Computed values

At the HSE06 on r2SCAN geometries level, an O atom (bonded to 1 Ga and 2 Zn; 3.68 Å from the defect) at interstitial H (charge -1; as a hydroxyl; nearest metals Ga at 2.3 Å, Zn at 2.4 Å, Zn at 2.7 Å, Ga at 2.8 Å and In at 2.9 Å) in amorphous InGaZnO4 of low density (5.53 g/cm³) (remark: such values missed their lab check; a learned potential made the glass; metals trap two of the electrons, and in HSE06 such forms are almost never as stable as charge +1) shows a C_Q (e²qQ/h) of ¹⁷O of 5.72 MHz.
At the LAK on r2SCAN geometries level, an O atom (bonded to 3 Ga; 3.31 Å from the defect) at an O vacancy holding one H (charge +1; as H on metal; the missing O was bonded to 3 Ga; nearest metals Ga at 1.8 Å, Ga at 1.9 Å, Ga at 2.4 Å, Ga at 3.3 Å and Ga at 3.6 Å) in amorphous Ga2O3 (a-Ga2O3) (remark: such values missed their lab check; a learned potential made the glass) shows a C_Q (e²qQ/h) of ¹⁷O of 5.28 MHz.
According to LAK on r2SCAN geometries, an O atom (bonded to 1 In, 1 Ga and 1 Zn; 2.53 Å from the defect) at an O vacancy (charge +2; the missing O was bonded to 1 In and 2 Ga; nearest metals Ga at 2.0 Å, In at 2.1 Å, Ga at 2.3 Å, Zn at 2.7 Å and In at 3.4 Å) in a-In–Ga–Zn–O with cation ratio In:Ga:Zn = 3:1:1 (remark: such values missed their lab check; a learned potential made the glass; the sign means little, as η is near 1) has a C_Q (e²qQ/h) of ¹⁷O of -3.41 MHz.